Computed values

LDA on r²SCAN+rVV10 geometries gives a free-standing Hf0.5Zr0.5O2 slab (parent phase: tetragonal P42/nmc, orientation: (001), cation layers: 6) (cations ordered in alternating Hf and Zr planes, 2 H2O added to each face of the 26 Å² surface cell, Miller indices for a 3.6 × 3.6 × 5.2 Å cell) (remark: not checked against measurements; it may have no barrier to the lower form; sensitive to the arrangement of H; only metastable) an absolute electrostatic potential energy difference between the vacuum regions on either side of the slab of 0.00 eV. r²SCAN on r²SCAN+rVV10 geometries gives a free-standing (110) film of 8 cation layers cut from monoclinic (P21/c) ZrO2 (with 5 H2O taken up on each face per 39 Å² cell) (remark: not checked against measurements; some molecules are loosely bound and turn easily; sensitive to the arrangement of H) an absolute electrostatic potential energy difference between the vacuum regions on either side of the slab of 0.00 eV.